Computed values

| crystal | system | functional | ⟨d⟩ of the stretching bonds [angstrom] |
|---|---|---|---|
| low-cristobalite SiO2(101) (single-silanol coverage: 4.9 nm⁻²) | band of the Hf-O stretch of O bonded to C and Hf (mixed with the O-C stretch of CH3 bonded to O; 2 modes per cell) at the reacting site before the step O-Hf(OMe)3* + H2S → O-Hf(OMe)2(SH)* + MeOH (earlier: Hf(OMe)4 monomer binds at O-H and loses OMe as MeOH), slab model with a cell area of 1.6 nm² | DFT-PBEsol | 1.958 |